Calculated properties

- KLaTiO4 (P4/nmm), (001) surface, ending in K over O, from the bulk band edges: DFT (r2SCAN) CBM depth below vacuum 1.06 eV
- PtMgLa2O6 (001) surface (P2_1/c), terminated by half a plane of La2O2 over 2 O, from the bulk band edges: hybrid DFT (HSE06) CBM depth below vacuum 0.58 eV
- witherite (BaCO3), (100) facet, terminated by CO3 over 2 Ba, from the bulk band edges: hybrid DFT (HSE06) CBM depth below vacuum 0.56 eV
- cubic double perovskite AlSr2SbO6 (111) surface, terminated by half a plane of Al over SrO3, from the bulk band edges: hybrid DFT (HSE06) CBM depth below vacuum 1.33 eV
- YLa3O6 (110) surface (Ia-3), terminated by LaO3 over 2 La, from the bulk band edges: DFT (r2SCAN) CBM depth below vacuum 0.59 eV
- BeAg2SiSe4 (110) surface (I-4), terminated by half a plane of AgBe over Se, from the bulk band edges: DFT (r2SCAN) CBM depth below vacuum 3.87 eV
- InSbSe3 (102) surface (Pnma), terminated by Se over InSbSe, from the bulk band edges: r²SCAN+rVV10 CBM depth below vacuum 4.64 eV
- GaSrGeH (01-11) surface (P3m1), terminated by H over Ge, from the bulk band edges: DFT (r2SCAN) CBM depth below vacuum 3.24 eV
- Ag2SrBaSe2F2 (100) surface (P4mm), terminated by SrAgSeF over BaAgSeF, from the bulk band edges: hybrid DFT (HSE06) CBM depth below vacuum 2.79 eV
- CsH3P2O6 (P-1), (010) surface, ending in H (out of CsH) over half a plane of H2O2 and O, from the bulk band edges: DFT (r2SCAN) CBM depth below vacuum 1.30 eV
- AlZn2CuSe4 (001) surface (I-42m), terminated by half a plane of Zn over 2 Se, from the bulk band edges: DFT (r2SCAN) CBM depth below vacuum 3.62 eV
- VTiO3 (10-11) surface (R-3), terminated by O over V, from the bulk band edges: r²SCAN+U CBM depth below vacuum 2.85 eV